Calculated properties

*IrCl3 + *B → *IrCl2 + *BCl on Ir(111) by harmonic transition-state theory on RPBE//rev-vdW-DF2 → log10 of the forward rate coefficient in s⁻¹ per surface site at 200 °C, for unit coverages of the reactants 4.9, log10 of the forward rate coefficient in s⁻¹ per surface site at 300 °C, for unit coverages of the reactants 6.3, log10 of the forward rate coefficient in s⁻¹ per surface site at 400 °C, for unit coverages of the reactants 7.3
WCl on Si-terminated tetragonal WSi<sub>2</sub>(112) by rev-vdW-DF2 → d<sub>min</sub>(W–Si), adsorbate W to surface Si 2.49 Å, shortest W_ads–W_surf distance 3.23 Å, W–Cl bond length in the adsorbate 2.27 Å